Nb4Ti3BaO17 (Cmcm, #63); HSE; theoretical least direct gap: 3.99 eV; theoretical band gap with spin-orbit coupling: 3.84 eV
Y5Ge3O (P63/mcm, #193); r²SCAN; wavelength (dip in reflectance): 660 nm; reflectance (dip in reflectance): 38 %
Bi2GdLi2Na (P-3m1, #164); r²SCAN; electron mass (in the ab plane): 0.40 m_e; electron mass (along c): 1.5 m_e
Sc2YS4 (Cmcm, #63); r²SCAN; mean Bader charge (Y): 2.00 e; mean Bader charge (Sc): 1.78 e; mean Bader charge (S): -1.39 e
Tl3YB2O6 (P-3m1, #164); r²SCAN shifted to the HSE06 gap; refractive index at 589 nm (across c): 2.36; refractive index at 589 nm (along c): 2.14
Zr3Hf2CaN6 (C2/m, #12); r²SCAN; daylight through a 10 nm film: 77 %; width of hyperbolic range: 0.00 eV; mean interband ε2 from 800 to 2500 nm: 27
CrZnSi4O10 (P4/ncc, #130); HSE; theoretical least direct gap: 4.44 eV
RhNiLaGe2 (I-4m2, #119); r²SCAN; theoretical band gap: 0.00 eV